* diamond cubic Si (Fd-3m), Au on Si's site, charge +1, no free-carrier scattering, 1e20 defects/cm³: r²SCAN + T-matrix and Boltzmann transport (remark: this method missed its lab check on dopants that give free carriers; rough, as its electronic state depends on the k-points; rough, as an atom is too loosely held to be harmonic; sensitive to a small gap between the defect's levels) avg. phonon-defect relaxation rate 1/τ_def (f = 1 THz) 2400 ns⁻¹, avg. phonon-defect relaxation rate 1/τ_def (f = 1.5 THz) 100 ns⁻¹, avg. phonon-defect relaxation rate 1/τ_def (f = 2 THz) 330 ns⁻¹, avg. phonon-defect relaxation rate 1/τ_def (f = 3 THz) 190 ns⁻¹, avg. phonon-defect relaxation rate 1/τ_def (f = 4 THz) 140 ns⁻¹, avg. phonon-defect relaxation rate 1/τ_def (f = 6 THz) 150 ns⁻¹
* β-Si3N4(0001) with 6.0 NH2 and 6.0 NH per nm², band of the symmetric C-H stretch of CH2 bonded to C and Si (one mode per cell) at the reacting site after the step N-H* + Si(nPr)Cl3 → N-Si(nPr)Cl2* + HCl, 1.5 nm² cell: rev-vdW-DF2 (remark: such values missed their lab check in r2SCAN+rVV10; the product may have lower forms) harmonic frequency ω 2906 cm⁻¹
* Zr(NEtMe)4 adsorbed on amorphous SiO2 with 4.1 OH per nm², coverage 0.69 per nm², reacted: ZrC12H34N4 (with H2 from the surface, on O): ωB97M-V//r²SCAN+rVV10 (remark: the same calculation in r2SCAN+rVV10 missed its lab check; one small patch, and a learned potential made the glass; the surface is metastable, as it has a lower form; other products may be lower) adsorption energy with surface reaction, referenced to the gas-phase molecule (exothermic negative) -3.53 eV
* monoclinic ZrO2, Ce-for-Zr substitution: r²SCAN with HSE06 band edges (remark: less sure for a partly filled d or f shell; the carriers may be the host's own; a charge may not be stable; the host's gap may be too narrow; not checked against measurements) ε(2+/0) − E_v 0.45 eV, E_c − ε(2+/0) 4.75 eV